First-principles data

We ran RPBE at r2SCAN's lattice on P on Si's site next to a vacancy of Zr in ZrSiO4 (space group I41/amd) (charge -3, C2v symmetry) and found that its average P–O bond length over 2 bonds to the defect P is 1.509 Å.